- Ta (space group No. 136), Mn_{i} migration: r2SCAN meta-GGA Bader charge of Mn in the lowest-energy configuration -1.18 e, magnetic moment of Mn in the lowest-energy state 0 μ_B, ground-state relaxation volume 12.7 Å3, shortest Mn-Ta distance in the lowest-energy state 2.16 Å
- Ti3SiC2 (space group P63/mmc), Mn on Ti's site, the lowest of the inequivalent sites: r2SCAN meta-GGA net Bader charge of manganese 0.90 e, local magnetic moment on Mn 2.74 μ_B, defect relaxation volume -3.6 Å3, d_min(Mn-C) 2.05 Å, d_min(Mn-Si) 2.62 Å
- interstitial metal atom, Mn, in a-SiN:H with hydrogen concentration of 20 at.%, 0 charge state, average over supercells: r2SCAN meta-GGA (remark: the glass is a bond-switching model; the guest binds to a flaw of the glass in some cells) Bader charge of Mn in the initial-state minimum before the hop 1.33 e, total spin moment at the initial state (IS) of the hop 5 μ_B, first-neighbor distance of Mn at the starting point of the migration path 1.86 Å, initial-state strain energy of the glass matrix for migration 4.84 eV
- Mo2C (space group Pbcn), Mn migration by the interstitial mechanism, axes a < c < b: r2SCAN meta-GGA net Bader charge of the Mn atom in the transition state 0.20 e, local magnetic moment on Mn in the transition state 1.85 μ_B, relaxation volume at the saddle point 14.1 Å3, closest Mn-Mo contact in the saddle-point configuration 2.13 Å, closest Mn-C contact in the saddle-point configuration 2.15 Å